{"compound": "MgSiO3", "space_group": "C2/m", "system": "(100) surface, 10.4 Å film", "method": "DFT-PBE", "surface energy [J/m2]": 0.92}
{"compound": "FeSTe", "space_group": "Pmn21", "system": "(100) surface, slab thickness = 3.6 Å", "method": "optB86b-vdW", "remark": "doubtful: it includes the strain energy of another functional's geometry", "surface energy [J/m2]": 0.95}
{"compound": "Pb2Pd", "space_group": "I4/mcm", "system": "(101) surface, slab thickness = 4.4 Å", "method": "DFT-r2SCAN", "remark": "doubtful: it includes the strain energy of another functional's geometry", "surface energy [J/m2]": 0.53}
{"compound": "CNb", "space_group": "P63/mmc", "system": "(0001) surface, slab thickness = 8.9 Å", "method": "RPBE", "surface energy [J/m2]": 1.52, "expt.": "CNb (Fm-3m): mean surface energy 2.35 J/m²"}
{"compound": "AgBi2BrS3", "space_group": "P21/m", "system": "(010) surface, slab thickness = 10.0 Å", "method": "DFT-PBEsol", "surface energy [J/m2]": 0.44}
{"compound": "Ni2Pd", "space_group": "I4/mmm", "system": "(101) surface, slab thickness = 12.9 Å", "method": "MEAM (force field)", "surface energy [J/m2]": 1.81}
{"compound": "LiPd2Sn", "space_group": "Fm-3m", "system": "(110) surface, slab thickness = 4.4 Å", "method": "DFT-PBEsol", "surface energy [J/m2]": 1.02}
{"compound": "Ag2CuSn", "space_group": "P21/m", "system": "(010) surface, slab thickness = 4.5 Å", "method": "DFT-PBEsol", "surface energy [J/m2]": 0.86}